DFT results

With r2SCAN, we obtain for La3Co2Sn7 (Cmmm) a largest atomic moment of 0.71 μB, a magnetisation of 0.05 T, a size of the spin polarisation at Fermi level of 26 % and a lead of parallel spins over the best other order of 7 meV per magnetic atom. Calculations on the (01-12) surface of HoMg2Co9 (R-3m) with r2SCAN yield a work function of 4.23 eV.